bare (101̄0) face of hexagonal wurtzite ZnO, reaction ZnCl2(CO)2* + 2 H* (on O) → Zn vacancy holding 2 H + ZnCl2(CO)2(g) at a top Zn atom (originally bonded to 3 O), 1.34 nm² surface cell by r²SCAN+rVV10 (remark: not checked against measurements; a state may be metastable) => desorption energy of the volatile etch product 3.16 eV
ZrF₄ (β polymorph), (100) surface, reaction Zr* + 4 F* + 2 Hacac(g) → Zr vacancy + ZrF2(acac)2(g) + 2 HF(g) at a top Zr atom (originally bonded to 6 F), 1.54 nm² surface cell by RPBE//r²SCAN+rVV10 (remark: r2SCAN+rVV10 missed its lab check on which materials etch) => ΔE_overall per atom removed 0.96 eV
Sb_Pt defect 4.0 Å beneath the Si-terminated (011) surface of PtSi, c > a > b cell setting by RPBE on rescaled rev-vdW-DF2 geometries (remark: the same calculation in rev-vdW-DF2 missed its lab check on pure metals; metastable, as a structure with a displaced host atom lies lower) => substitution energy E_sub with SbH₃ gas minus 3/2 H₂ as the Sb reservoir and solid Pt as the Pt reservoir 3.11 eV
amorphous SiO₂ surface with an OH density of 4.1 nm⁻², RuO4 adsorbed on a full inhibitor layer of octylphosphonic acid (bound by OctPO3H2 + OH* → PC8H18O3* + H2O; 4.1 per nm²), less one molecule per cell,, 10 Pa gas pressure, 1.45 nm² cell by transition-state theory on HSE06-D3(BJ)//r²SCAN+rVV10 (remark: not checked against measurements; one patch of a glass that a learned potential made; the reference layer relaxed to a lower form; the slab has a lower form; with estimated vibrations) => common logarithm of the fraction of sites occupied by the intact molecule at equilibrium at 250 °C, disregarding reactions -6.7
Ir (space group Fm-3m), randomly placed interstitial B atoms, 12.0 per 100 lattice sites, atoms at rest, averaged over directions by PBEsol + Kubo-Greenwood (remark: not checked against measurements; spin-orbit coupling, which is left out, would probably raise it) => ρ_res 21.8 μΩ·cm, specific residual resistivity of the defects ρ0/c 1.8 μΩ cm per % of sites
sodium–krypton neutral-atom pair in isolation, μ < 0 if Kr is δ−, lowest-energy electronic solution found by scalar-relativistic r²SCAN => electric dipole moment at an internuclear distance of 1.8 Å 2.88 D, electric dipole moment at an internuclear distance of 2 Å 3.03 D, electric dipole moment at an internuclear distance of 2.2 Å 3.03 D, electric dipole moment at an internuclear distance of 2.4 Å 2.88 D, electric dipole moment at an internuclear distance of 2.6 Å 2.61 D, electric dipole moment at an internuclear distance of 2.8 Å 2.27 D
cyclo[CH(SiI)CHCHCHCH]/NbSi₂(101̄2) adsorption system (Si-terminated surface) by r²SCAN+rVV10//rev-vdW-DF2 (remark: the same calculation in rev-vdW-DF2 missed its lab check) => E_form using HI, SiH₄, CH₄ and H₂ gases as references 4.34 eV
La⁺ + NH₂ + 2e⁻ product channel in the electron ionization of gas-phase La(NH₂) by PBE0-D3(BJ)//ωB97X-D3(BJ) (remark: not checked against measurements; an atom's spin-orbit lowering may be too small) => minimum energy thermochemically required for the reaction at 0 K 9.43 eV
surface-fluorinated monoclinic HfO₂(1̄11) (F areal density 18.3 nm⁻²), one impact of a neutral 50 eV Ar atom, incident along the normal, aimed at a point 0.1 Å from the middle of the widest gap between the top atoms, on a line that passes 1.73 Å from F 1.0 Å above the top and 1.85 Å from F 0.3 Å above the top, slab at 0 K, depths below the host's highest atom, negative above it by r²SCAN molecular dynamics (remark: one trajectory, not a mean) => PE gain (t = 0.8 fs) -0.03 eV, PE gain (t = 5 fs) -0.01 eV, PE gain (t = 9.2 fs) 0.39 eV, PE gain (t = 13.4 fs) 2.37 eV, PE gain (t = 17.8 fs) 10.76 eV, PE gain (t = 23.1 fs) 36.28 eV
zinc-blende InP (space group F-43m), interstitial Cr by HSE (remark: a lower state may be missing; less sure for a partly filled d or f shell; a charge may not be stable; this method missed its lab check) => (2+/+) double donor level above the valence band 0.08 eV, (2+/+) double donor level below the conduction band 1.33 eV
Mo₂N (space group I4₁/amd, tetragonal), point defect Ru_Mo by r²SCAN (remark: not checked against measurements; the host's order may not be its lowest; the perfect host can distort, which makes this less sure; may not be converged with the cell's size) => Ru impurity formation energy, referenced to bulk Ru and bulk Mo 0.56 eV
ZnSe (space group F4̄3m, cubic), hydrogen interstitial at an intrinsic-type stacking fault with (111) fault plane, in the q = +1 charge state by r²SCAN => Bader charge of H at the lowest-energy site in the fault -0.10 e, nearest-neighbor distance of H at the most stable fault site 1.472 Å, Q_Bader(H), far from the fault -0.11 e, distance between H and its closest neighboring atom, far from the fault 1.473 Å
gas-phase reaction InCl2(NEt2) → InCl2(NHEt) + C2H4 by PBE0-D3(BJ) => magnitude of the imaginary vibrational frequency at the first-order saddle point 1649 cm^-1, dTS(C-H), breaking bond 1.656 Å, dTS(N-C), breaking bond 1.537 Å, RTS(N-H) for bond formation 1.163 Å
clean molybdenum (110) surface, reaction Mo(cht)(CO)3 → Mo(cht)(CO)2* + CO* (Mo(cht)(CO)3 = tricarbonyl(cycloheptatriene)molybdenum) at a full inhibitor layer of 3-hexyne (bound by hexyne → C6H9* + ½ H2; 3.3 per nm²), 10 Pa gas pressure, 1.54 nm² cell by transition-state theory on r²SCAN+rVV10 (remark: not checked against measurements; a spectator ligand has slipped on or left its metal; an unconfirmed saddle; with estimated vibrations) => Arrhenius activation energy of the reaction from the adsorbed state at 250 °C 2.02 eV, base-10 logarithm of the Arrhenius A factor for reaction from the adsorbed precursor state in s⁻¹ at 250 °C 9.7, log10(k/s⁻¹) from the adsorbed state at 250 °C -9.7, lg(k_rev/s⁻¹), T = 250 °C -6.1, log10 of the reactive sticking probability at 250 °C -22.1
Ru(hfac)(CO) adsorbed on Ru(0001), hfac: hexafluoroacetylacetonate by RPBE//rev-vdW-DF2 (remark: the same calculation in rev-vdW-DF2 missed its lab check) => E_f [Ru(s)/CH₄(g)/H₂O(g)/HF(g)/H₂(g) references] 13.70 eV
Si₀.₅Ge₀.₅(100)-2×1 passivated with one chlorine atom per dimer atom, one impact of a neutral 25 eV Ar atom, incident along the normal, aimed at a point 0.1 Å from the highest atom, which is Cl, on a line that passes 0.10 Å from Cl 2.0 Å above the top and 0.75 Å from Ge at the top, slab at 0 K by r²SCAN molecular dynamics (remark: one trajectory, not a mean) => final Ek(remaining atoms) at t = 498 fs 5.59 eV, change in potential energy ΔU at the end of the trajectory, t = 498 fs 13.12 eV, energy lost to the surrounding solid (modeled as damping) by the end of the simulation at 498 fs 4.99 eV